First-principles data

According to HSE06, a germanium atom occupying a zirconium lattice site in triclinic HfZrO4 (hafnium zirconate) (space group P-1) (ordered phase of the alloy) has a minimum stable charge state of -2 e.
At the r2SCAN level, an O atom (bonded to 3 In and 1 Zn; 3.24 Å from the defect) at an O vacancy (charge 0; the missing O was bonded to 3 In; nearest metals In at 1.6 Å, In at 2.0 Å, In at 2.3 Å, In at 3.6 Å and In at 3.6 Å) in amorphous In-Zn oxide (In:Zn = 2:1) (remark: not checked against measurements; a learned potential made the glass; it may ionize in a larger cell; with the core hole its sign may differ) shows an initial-state O 1s core-level binding energy shift relative to the O average in the defect-free film of -0.01 eV and an O 1s binding energy shift without final-state effects, relative to the same atom in the absence of the defect of -0.08 eV.
At the PBEsol level, Ag_4 cluster on the clean Ti-terminated TiN(111) surface (unreacted on the surface) (remark: the same calculation in r2SCAN+rVV10 missed its lab check; a larger cell may hold a lower, longer shape; the program warned about an electronic state; the slab's magnetism may be an artefact) shows an energy of the heaped or upright form less the flat-lying form of 1.29 eV.
At the r2SCAN level, CrSi2-type tantalum digermanide (at the r2SCAN equilibrium geometry) shows a ρλ along the a axis at constant λ of 16.2 ×10⁻¹⁶ Ω m², a resistivity–mean free path product for transport along c, constant-λ approximation of 20.2 ×10⁻¹⁶ Ω m² and a ρλ product (constant mean free path, from the direction-averaged conductivity) of 17.3 ×10⁻¹⁶ Ω m².
According to a mean-field microkinetic model on r2SCAN+rVV10//rev-vdW-DF2 (worse than guessing on published processes), thermal ALD of Ru on Ru(10-15) from Ru(C2H5)Cp(CO)2, then O3 (doses: 10 Pa for 2 s then 100 Pa for 10 s, with 5 s purges) (remark: this model missed its lab check; every site acts as a step edge in the model; the precursor already loosens a ligand as it lands; the model has no sink for the precursor's carbon, so any that stays limits growth; saturation is unsure, as dense layers rebuild the surface) has an ALD window lower temperature limit, 50–400 °C scan of 200 °C.
According to r2SCAN, N on O's site next to interstitial H in monoclinic HfO2 (space group P21/c) (on the O site with 3 Hf neighbours at a mean 2.08 Å, net spin 1 μB at charge +1 and 0 μB at charge 0) (remark: one charge is never the lowest (negative U); the host also self-traps holes; such energies were too low in their lab check) has a vertical excitation energy from the VBM to the defect level, initial charge state +1 of 1.77 eV.
At the TASK on r2SCAN geometries level, 4H-SiC (P63mc) doped with 7.6×10²⁰ cm⁻³ P (1.56% of the Si sublattice) (periodic supercell, dopant charge state q = 0, k site next to 4 C, undoped r2SCAN cell parameters, site point group 3m, SOC not included) (remark: not checked against measurements; another form is close in energy, and other methods may prefer it) shows a doping-induced shift of the lowest level of the split conduction band edge of -0.091 eV, a spectral weight carried by the lowest level arising from the conduction-band-edge splitting of 33 %, a doping-induced energy shift of the second level from the bottom of the split CB edge manifold of -0.042 eV and a spectral weight of the second-lowest CBM-derived level of 64 %.
According to r2SCAN+rVV10, initially bare Cu(100), after adsorbing 11.8 Cl per nm² (1.01 nm² cell) (remark: a rebuilt layer, which a real surface needn't reach; from a provisional projection) has an avg. ICOHP (Cu–Cu back bonds, intact), before modification, surface Cu binding 2 added Cl of -0.90 eV and a mean ICOHP per intact Cu–Cu back bond in the modified surface, surface Cu carrying 2 added Cl of -0.79 eV.
At the DD-PBE0 on HSE06 geometries level, Sb on Si's site next to a vacancy of Si in diamond cubic Si (space group Fd-3m) (charge -2, spin 1/2, about D3d symmetry, nucleus: Si with 4 Si at 2.36 to 2.39 Å, 2.39 Å from the atom with the most spin, mean of 6 alike) (remark: probably depends on the cell's size; sensitive to the k-mesh) shows a net unpaired spin inside the atomic Voronoi polyhedron of 0.022 electrons.
At the HSE06 level, a Ge vacancy near the interface of SiO2 on relaxed Si0.75Ge0.25(001) (7.9 Å into the Si0.75Ge0.25 from interface 1, at a site bonded to 1 Ge + 3 Si, Fermi level at the VBM of Si0.75Ge0.25, against Ge) (remark: one site in one model; not converged with the cell's size; not checked against measurements) shows an E_form(q = -2) of 5.16 eV.
According to PBEsol, La–Si co-doped polar o-phase ZrO2 (Pca2_1) with La on 6.25% and Si on 3.12% of cation sites, compensated by vacancies on 1.56% of O sites (cell and ions relaxed to zero stress, single Zr29La2SiO63 SQS cell) (remark: not checked against measurements) has a unit-cell edge length a of 5.267 angstrom, a unit-cell parameter b of 5.093 angstrom and a c-axis lattice parameter of 5.118 angstrom.
At the transition-state theory on r2SCAN+rVV10 level, the reaction C8H11O2Si* + H* → C6H6 + C2H6O2Si* at a full inhibitor layer of trimethoxy(phenyl)silane (bound by SiPh(OMe)3 + H* → SiC8H11O2* + CH4O; 2.1 per nm²) on amorphous SiO2 with 4.1 OH per nm² (1.45 nm² cell) (remark: this method missed its lab check on layers' densities and losses; one patch of a glass that a learned potential made; the slab has a lower form) shows an Arrhenius parameter Ea for the forward rate constant at 250 °C of 1.72 eV, a forward log10 A (A in s⁻¹, 250 °C) of 12.5, a lg(k_forward/s⁻¹) at 250 °C of -4.1, a log10 of the backward rate constant (s⁻¹) at 250 °C of -14.5, an EA (Arrhenius) for volatile product desorption at 250 °C of 0.35 eV and a log10 of the frequency factor for desorption of the gaseous product in s⁻¹ at 250 °C of 14.9.
According to ωB97X-D3(BJ), gaseous ZrF4(NH3)⁻ (doublet, anion of: amminetetrafluorozirconium) (remark: the ion is at best metastable) has a highest Hirshfeld atomic spin density on any F atom of 0.03 and a NH3 Hirshfeld spin population of 0.10.
At the LAK on r2SCAN geometries level, an In atom (neighbours O at 2.07, 2.10, 2.13, 2.20, 2.28 and 2.62 Å; nearest metal Zn at 3.02 Å; 5.27 Å from the defect) at an O vacancy (charge +1; the missing O was bonded to 1 In, 1 Ga and 1 Zn; nearest metals Zn at 1.9 Å, Ga at 2.0 Å, In at 2.6 Å, Ga at 2.6 Å and In at 2.9 Å) in non-crystalline InGaZnO4 (remark: not checked against measurements; a learned potential made the glass; it may ionize in a larger cell; the isotropic part lacks core polarization; this form is never the stable one in HSE06) shows an isotropic ¹¹⁵In HFCC of 128 MHz, a smallest-magnitude principal value of the ¹¹⁵In hyperfine tensor of 125 MHz, a second-strongest principal hyperfine coupling to the indium-115 nucleus of 125 MHz and a principal value of A(¹¹⁵In) with the largest magnitude of 134 MHz.
According to ωB97M-V//ωB97X-D3(BJ), the gas-phase dissociation SiH2(iBu)⁺ → SiH2⁺ + iBu (remark: not checked against measurements) has a ΔE of dissociation at 0 K of 4.94 eV.
At the transition-state theory on optB88-vdW//r2SCAN+rVV10 level, the reaction C4H9O2* + H2O → C4H10O2 + OH* at a full inhibitor layer of butanal (bound by butanal + H* → C4H9O*; 3.0 per nm²) on hydroxylated (-111) surface of monoclinic ZrO2, with 4.5 bridging OH groups per nm² (supercell area 1.33 nm², p_gas = 10 Pa) (remark: r2SCAN+rVV10 missed its lab check on layers' densities and losses) shows an EA (Arrhenius) for volatile product desorption at 250 °C of 1.53 eV and a log10[k_des(product) (s⁻¹)] at 250 °C of 4.1.